CsH6AsC2Se2 [C2/c], neutral As vacancy, 48-atom cell / r²SCAN+rVV10 / total spin moment per cell 1 Bohr magnetons / maximum spin magnetic moment on a single atom 0.200 Bohr magnetons
Y3Pd2Zn [P-3m1], (10-10) surface, 12.8 Å film / HISS (remark: doubtful: it includes the strain energy of another functional's geometry) / surface energy 1.16 J/m²
CuLi4NBr2 [Immm], S_{Br}, 1 in 10 / HSE06 / calculated widest band gap in the vicinity of the Fermi level 2.302 eV / calculated energy gap between occupied and unoccupied states 0.000 eV / total spin moment per cell 1 Bohr magnetons / maximum spin magnetic moment on a single atom 0.123 Bohr magnetons
Cu3Ag5 [Pmm2], Au_{Cu} (site 2 of 2), 1 in 12 / r²SCAN / substitution energy -0.24 eV
GaInSb2 [Pmc2_1], (110) surface plane, 3.9 Å film / LDA / ionization potential 5.09 eV
ScPd5Si [P4/mmm], neutral Pd vacancy (12-fold site), 28-atom cell, from the pure elements / MACE-MPA-0 (machine-learned potential) / formation enthalpy 1.73 eV
AuTlS2 [P4/mbm] / PBEsol (remark: without LO-TO splitting) / ω_max(Γ) 324 cm-1
Sn2NiAuPd [P3m1], Pb_{Sn} (next to 3 Ni and 3 Pd), 1 in 12 / AM05 (remark: doubtful: it includes the strain energy of another functional's geometry) / substitution energy 0.93 eV
NiRu2Mo [Imm2], (100) surface plane, 5.4 Å film / r²SCAN+rVV10 / vacuum work function 4.52 eV
AlFe6Si5 [Immm], (001) surface plane, 5.8 Å film / MS-PBEl (remark: doubtful: it includes the strain energy of another functional's geometry) / surface energy 2.35 J/m²
Sr2IrO3 [Immm], (100) surface, 7.3 Å film / r²SCAN / calculated E_gap 0.00 eV
FeAgRb2F6 [Fm-3m], Hg_{Ag}, 1 in 4 / r²SCAN (remark: not the ground state; doubtful) / total spin moment per cell 19 Bohr magnetons